Calculated properties

Compound & Space group & System & Theory & Result \\
\hline
La3Cu2Sn4 & C2/m & +2% biaxial strain in the (100) plane, other dimensions held & GGA-PBEsol & density of states within about 0.2 eV of the Fermi energy 0.430 states/eV per atom; strain energy 11.80 meV/atom; half-trace of the in-plane stress tensor (compression negative) 3.495 GPa \\
Cu$_2$Ag & P6$_3$/mmc & - & vdW-DF2 & density of states within about 0.2 eV of the Fermi energy 0.268 states/eV per atom \\
ordered TaSn$_{0.5}$Si$_{1.5}$C$_3$ & P1 & - & HSE & ΔH$_f$ 0.61 eV per atom \\
InAlPAs & Pmm2 & +1.5% uniaxial strain along [001] & GGA-PBEsol & lowest ω$_{opt}$(Γ) (< 0 if imaginary) 76.55 cm-1 \\
C4H6N2O4 & P-1 & at 3 GPa & PBE0 & calculated band-gap energy 5.28 eV \\
Th3P4-type La$_3$Te$_4$ & - & ε = +2% along [110], all other strain components zero & optB88-vdW & calculated band-gap energy 0.00 eV \\
AgGa$_4$AlSe$_8$ & P-42m & - & GGA-PBEsol & elastic modulus C$_{13}$ 26.00 GPa; elastic modulus C$_{33}$ 48.42 GPa; elastic modulus C$_{44}$ 20.64 GPa; Poisson's ratio from the Hill-averaged bulk and shear moduli 0.282; polycrystalline longitudinal sound velocity 3.578 km s⁻¹; polycrystalline shear wave velocity 1.972 km s⁻¹ \\
Zn3SeTe2 & I-4m2 & - & PET-MAD-S 1.6 (machine-learned potential) & lowest ω$_{opt}$(Γ) (< 0 if imaginary) 58.47 cm-1 \\
LaNiGa$_3$ & I4mm & +0.75% strain applied along the [001] axis & r²SCAN & cell length a 4.264 angstrom; unit cell dimension c 10.30 angstrom; ρ$_{calc}$ 7.212 g cm⁻³; average nearest-neighbor distance 2.542 angstrom; minimum first-shell distance around Ga 2.372 angstrom; largest Ga–ligand distance in the first coordination shell 2.404 angstrom \\
NbSTe & F-43m & on the lattice of PtSTe & GGA-PBEsol & average nearest-neighbor distance 2.580 angstrom; average distance from the Nb site to its 6 nearest neighbors 2.662 angstrom \\
Pu2Co & P-62m & +2.4% biaxial strain in the (0001) plane & CHGNet 0.3.0 (machine-learned potential) & strain energy 4.650 meV/atom; half-trace of the in-plane stress tensor (compression negative) 1.315 GPa \\
AlGeP & P3m1 & - & GGA-PBEsol & CBM effective mass 0.34 m0 \\